Simulation summary

According to HSE06, the cadmium–zinc complex (Cd_Ga–Zn_Ga) in wurtzite GaN in No. 186 (minimum-energy configuration at every charge state) (remark: not checked against measurements) has an algebraically smallest eigenvalue of P_ij, the elastic dipole tensor, in the 0 charge state (positive if the crystal expands) of 8.9 eV, an intermediate eigenvalue of the elastic dipole tensor in charge state 0 (positive for lattice expansion) of 11.5 eV and a largest principal value of the elastic dipole tensor in charge state 0 (positive for lattice expansion) of 17.2 eV.
According to r2SCAN, As on Al's site near the interface of Al2O3 on cation-terminated In0.5Ga0.5As(001) (3.2 Å into the amorphous Al2O3 from interface 1, the upper cation-terminated (001) face of In0.5Ga0.5As against Al2O3, at a site bonded to 4 O) (remark: one site in one model; not converged with the cell's size; the same calculation in HSE06 missed its lab check) has an effective Hubbard correlation energy U of the defect at charge +1 of -1.96 eV.
At the HSE06 on r²SCAN geometries level, an O atom (bonded to 2 In and 1 Ga; 3.17 Å from the defect) at an O vacancy (charge +2; the missing O was bonded to 1 In and 2 Ga; nearest metals Ga at 2.2 Å, In at 2.2 Å, Ga at 2.8 Å, Zn at 3.0 Å and In at 3.1 Å) in amorphous In-Ga-Zn oxide (In:Ga:Zn = 2:3:1) (remark: such values missed their lab check; a learned potential made the glass) shows a ¹⁷O quadrupolar coupling constant C_Q of 5.54 MHz.
At the rev-vdW-DF2 level, adsorbed CpHf(NMe2)3 on an adsorbate-free Al(111) surface (coverage 0.91 × 10¹⁴ cm⁻², molecular state) shows a shortest bond from adsorbate N to surface Al of 2.09 Å.